Computed values

compound  system  functional  remark  NQCC C_Q for Ga-71 [MHz]
a-In-Ga-O (cation ratio In:Ga = 1:2)  Ga atom (bonded to 4 O; 3.88 Å from the defect) (the lower in coupling of 2 such) at an O vacancy holding two H (charge +2; as one H on metal and a hydroxyl; the missing O was bonded to 3 Ga; nearest metals Ga at 2.0 Å, Ga at 2.1 Å, Ga at 2.3 Å, Ga at 2.8 Å and Ga at 3.1 Å)  LAK on r²SCAN geometries  such values missed their lab check; a learned potential made the glass  -9.8
amorphous Ga-Zn oxide (Ga:Zn = 5:1)  Ga atom (bonded to 4 O; 2.99 Å from the defect) at interstitial H (charge +1; as a hydroxyl; nearest metals Ga at 2.4 Å, Zn at 2.5 Å, Ga at 3.0 Å, Ga at 3.1 Å and Ga at 3.2 Å)  LAK on r²SCAN geometries  such values missed their lab check; a learned potential made the glass  21.7